First-principles data

M05-2X run on gahnite (ZnAl2O4), Se replacing Al, 1 in every 16 substituted (remark: doubtful: the run may have ended in a false, metastable or unconverged electronic or spin state) finished: calculated widest gap near the Fermi level = 3.339 eV, calculated gap between filled and empty levels = 0.000 eV
HSEsol run on monoclinic TbHO2(010) surface, 3.6 Å slab finished: ionization potential = 4.86 eV
GGA-PBEsol run on ordered Sn4BiAs0.5P1.5 [Pm, No. 6] finished: formation energy = -0.02 eV/atom
GGA-PBEsol run on Ru3RhAl4 [P4/mmm, No. 123], Sn replacing Al (next to 4 Rh and 4 Ru), 1 in every 16 substituted finished: substitution energy = 1.31 eV
r²SCAN run on rutile GeO2, Rh replacing Ge, 1 in every 8 substituted finished: substitution energy = 3.07 eV
r²SCAN run on CoNiB2 [Pmc2_1, No. 26] finished: mean distance from Ni to its 7 nearest neighbours = 2.125 Å
GGA-PBEsol run on CaPbSn2O6 [Amm2] finished: shear modulus (Hill average) = 36.20 GPa, Young's modulus (Hill average) = 94.93 GPa, Poisson's ratio (Hill average) = 0.311
HSE run on Sn4S5 [I4/m], (001) surface, 11.1 Å film (remark: doubtful: it includes the strain energy of another functional's geometry) finished: surface energy = 0.16 J/m2
GGA-PBEsol run on ordered AlP0.4As0.2Sb0.4(11-20) surface [R3m, No. 160], 8.2 Å slab finished: surface energy = 0.64 J/m2
SOGGA11 run on Sr2SnF8 [C2/m, No. 12], Sb replacing Sn, 1 in every 4 substituted (remark: doubtful: it includes the strain energy of another functional's geometry) finished: substitution energy = 2.07 eV
GGA-PBEsol run on V3Ru2Ga2 [R-3m], (10-11) surface, 10.7 Å film finished: work function = 4.63 eV
r2SCAN+D3(BJ)-ATM run on WCu4 [Pm, No. 6], neutral Cu-on-W antisite (14-fold site), 30 atoms/cell finished: density of states within about 0.4 eV of the Fermi level = 0.522 states/eV per atom
GGA-PBEsol run on LaZrPd2Sb2 [P-3m1], (10-10) surface, 7.9 Å film finished: density of states within about 0.2 eV of the Fermi level = 0.600 states/eV per atom
optB88-vdW run on NiSi, (001)-oriented film, thickness: approx. 11 Å finished: density of states within about 0.2 eV of the Fermi level = 0.390 states/eV per atom
SevenNet-0 (machine-learned potential) run on WMo5Co7 [R3m], Nb substituting for W, 1 in 4 finished: substitution energy = -0.11 eV
AM05 run on TiNi2Cu [P4/mmm, No. 123], neutral Cu-on-Ni antisite, 32-atom cell, chemical potentials of the pure elements (remark: doubtful: it includes the strain energy of another functional's geometry) finished: formation energy = 0.62 eV